InAlN<sub>2</sub> (Pmc2<sub>1</sub>) by HSE06 → formation energy per atom -0.68 eV atom⁻¹